At the r²SCAN ΔSCF level, the point defect S_O in monoclinic hafnium(IV) oxide (P21/c) (charge 0, on the O site with 3 Hf at 2.04 to 2.14 Å, atom: Hf with 6 O at 2.04 to 2.34 Å and 1 S at 2.37 Å, 2.4 Å from the defect) (remark: such values missed their lab check, which had only other elements; the frozen core may make Hf's shifts 10 to 20% too large) shows a core-level Hf 4f binding-energy shift (relative to the perfect crystal) of -0.26 eV, an initial-state part of the Hf 4f shift (relative to the perfect crystal) of -0.10 eV and a final-state (screening) part of the Hf 4f shift (relative to the perfect crystal) of -0.16 eV. According to HSE06 ΔSCF, a Hf atom (bonded to 7 O at 2.04 to 2.61 Å; 3.4 Å into the amorphous HfO2 from the interface) in a stack of a-HfO2/a-Al2O3 stack (remark: atoms' shifts narrowly missed their lab check; one small model of the interface; the frozen core made Hf's shifts 21% too large in test molecules) has a core-level Hf 4f binding-energy shift (relative to the mean line inside the amorphous HfO2) of 0.28 eV. According to LAK ΔSCF on r²SCAN geometries, a Hf atom (bonded to 5 O at 2.05 to 2.17 Å and 1 W at 3.32 Å; 2.7 Å into the amorphous HfO2 from the electrode's outer plane) in a stack of amorphous HfO2 MIM capacitor with W(110) electrodes (remark: atoms' shifts narrowly missed their lab check; one small model of the interface; the stack has a lower, rebuilt form; a final state screened by an electron from the metal, up to 1 eV under the poorly screened one; the shift's zero is unsure by a few tenths of an eV; the frozen core made Hf's shifts 21% too large in test molecules) has a core-level Hf 4f binding-energy shift (relative to the mean line 3 to 5.5 Å from the metal in the amorphous HfO2) of -0.63 eV. According to LAK ΔSCF on r²SCAN geometries, a Hf atom (bonded to 7 O at 2.02 to 2.32 Å; 3.1 Å from the defect's centre; 3.1 Å into the amorphous HfO2 from the electrode's outer plane) at Al on N's site (0.7 Å outside the electrode's outer plane) in a stack of amorphous HfO2 between TiN(001) electrodes with 5.2 more O per nm² (remark: atoms' shifts narrowly missed their lab check; one small model of the interface; the stack has a lower, rebuilt form; includes a wider rearrangement of the stack; atoms move off their sites; the frozen core made Hf's shifts 21% too large in test molecules) has a core-level Hf 4f binding-energy shift (relative to the same atom without the defect) of -0.09 eV. According to PBEsol ΔSCF on r²SCAN geometries, a vacancy of O in HfSiO4 (I41/amd) (charge 0, atom: Hf with 7 O at 2.10 to 2.25 Å, 2.1 Å from the defect) (remark: such values missed their lab check, which had only other elements; the frozen core may make Hf's shifts 10 to 20% too large) has a core-level Hf 4f binding-energy shift (relative to the perfect crystal) of -0.06 eV. According to r²SCAN ΔSCF on HSE06 geometries, a Hf atom (bonded to 7 O at 2.04 to 2.36 Å; 0.7 Å into the amorphous HfO2 from the interface) in a stack of a-HfO2/a-In2O3 stack (remark: atoms' shifts narrowly missed their lab check; one small model of the interface; the frozen core made Hf's shifts 21% too large in test molecules) has a core-level Hf 4f binding-energy shift (relative to the mean line inside the amorphous HfO2) of 0.05 eV. At the HSE06 ΔSCF on r²SCAN geometries level, the point defect F_O in hafnium zirconate (HfZrO4) (Pc) (polar orthorhombic phase, Hf and Zr in alternate (001) planes, charge +1, on the O site with 2 Hf at 2.04 to 2.13 Å and 1 Zr at 2.17 Å, atom: Hf with 6 O at 2.09 to 2.21 Å and 1 F at 2.14 Å, 2.1 Å from the defect) (remark: such values missed their lab check, which had only other elements; the frozen core may make Hf's shifts 10 to 20% too large) shows a core-level Hf 4f binding-energy shift (relative to the perfect crystal) of 0.45 eV. At the r²SCAN ΔSCF on HSE06 geometries level, a Hf atom (bonded to 7 O at 2.07 to 2.26 Å; 5.2 Å into the amorphous HfO2 from the interface at the N face (000-1) of GaN) in a stack of HfO2 on GaN(0001) (remark: atoms' shifts narrowly missed their lab check; one small model of the interface; the frozen core made Hf's shifts 21% too large in test molecules) shows a core-level Hf 4f binding-energy shift (relative to the mean line inside the amorphous HfO2) of 0.13 eV. At the PBEsol ΔSCF on HSE06 geometries level, a Hf atom (bonded to 6 O at 1.96 to 2.16 Å; 6.0 Å into the amorphous HfO2 from the interface) in a stack of amorphous HfO2 on amorphous InGaZn4O7 (remark: atoms' shifts narrowly missed their lab check; one small model of the interface; the frozen core made Hf's shifts 21% too large in test molecules) shows a core-level Hf 4f binding-energy shift (relative to the mean line inside the amorphous HfO2) of -0.59 eV, an initial-state part of the Hf 4f shift (relative to the mean line inside the amorphous HfO2) of -0.68 eV and a final-state (screening) part of the Hf 4f shift (relative to the mean line inside the amorphous HfO2) of 0.09 eV. At the HSE06 ΔSCF level, a Hf atom (bonded to 6 O at 1.98 to 2.27 Å; 2.5 Å into the amorphous HfO2 from the interface) in a stack of a-HfO2/a-InGaZnO4 stack (remark: atoms' shifts narrowly missed their lab check; one small model of the interface; the frozen core made Hf's shifts 21% too large in test molecules) shows a core-level Hf 4f binding-energy shift (relative to the mean line inside the amorphous HfO2) of 0.12 eV. According to r²SCAN ΔSCF on HSE06 geometries, a Hf atom (bonded to 6 O at 1.95 to 2.80 Å; 4.8 Å into the amorphous HfO2 from the SiO2/HfO2 interface nearest the channel's lower face) in a stack of HfO2/SiO2 doped with Al on (001)-oriented Si (remark: atoms' shifts narrowly missed their lab check; one small model of the interface; a final state kept from drawing electrons into an empty level; the frozen core made Hf's shifts 21% too large in test molecules) has a core-level Hf 4f binding-energy shift (relative to the mean line inside the amorphous HfO2) of -0.16 eV. According to r²SCAN ΔSCF on HSE06 geometries, a Hf atom (bonded to 6 O at 2.00 to 2.13 Å; 3.8 Å into the amorphous Hf0.5Zr0.5O2 from the SiO2/Hf0.5Zr0.5O2 interface nearest the channel's lower face) in a stack of (001) silicon with Hf0.5Zr0.5O2 over an interlayer of SiO2 (remark: atoms' shifts narrowly missed their lab check; one small model of the interface; a final state kept from drawing electrons into an empty level; the frozen core made Hf's shifts 21% too large in test molecules) has a core-level Hf 4f binding-energy shift (relative to the mean line inside the amorphous Hf0.5Zr0.5O2) of -0.32 eV. According to HSE06 ΔSCF, a Hf atom (bonded to 7 O at 2.05 to 2.37 Å; 5.8 Å into the amorphous HfO2 from the interface) in a stack of a-HfO2/a-In3GaZn2O8 stack (remark: atoms' shifts narrowly missed their lab check; one small model of the interface; the frozen core made Hf's shifts 21% too large in test molecules) has a core-level Hf 4f binding-energy shift (relative to the mean line inside the amorphous HfO2) of 0.18 eV. At the r²SCAN ΔSCF level, a Hf atom (bonded to 4 O at 1.97 to 2.12 Å and 2 Pt at 2.67 to 3.29 Å; 2.7 Å into the monoclinic HfO2(010) from the electrode's outer plane) in a stack of monoclinic HfO2(010) between Pt(111) electrodes (remark: atoms' shifts narrowly missed their lab check; one small model of the interface; the shift's zero is unsure by a few tenths of an eV; the frozen core made Hf's shifts 21% too large in test molecules) shows a core-level Hf 4f binding-energy shift (relative to the mean line 3 to 5.5 Å from the metal in the monoclinic HfO2(010)) of -0.29 eV. According to r²SCAN ΔSCF on HSE06 geometries, a Hf atom (bonded to 6 O at 2.04 to 2.22 Å; 2.2 Å from the defect's centre; 1.5 Å into the orthorhombic Hf0.5Zr0.5O2 from the interface) at an O vacancy (charge +2; 0.4 Å into the orthorhombic Hf0.5Zr0.5O2 from the interface) in a stack of orthorhombic Hf0.5Zr0.5O2(100)/amorphous SiO2 stack (remark: atoms' shifts narrowly missed their lab check; one small model of the interface; the alloy is an ordered stand-in; atoms move off their sites; the frozen core made Hf's shifts 21% too large in test molecules) has a core-level Hf 4f binding-energy shift (relative to the mean line inside the orthorhombic Hf0.5Zr0.5O2 without the defect) of 0.90 eV. According to r²SCAN ΔSCF, a Hf atom (bonded to 6 O at 2.01 to 2.36 Å and 1 Ru at 2.86 Å; 2.7 Å into the amorphous HfO2 from the electrode's outer plane) in a stack of amorphous HfO2 MIM capacitor with Ru(0001) electrodes (remark: atoms' shifts narrowly missed their lab check; one small model of the interface; the stack has a lower, rebuilt form; the shift's zero is unsure by a few tenths of an eV; the frozen core made Hf's shifts 21% too large in test molecules) has a core-level Hf 4f binding-energy shift (relative to the mean line 3 to 5.5 Å from the metal in the amorphous HfO2) of -0.40 eV.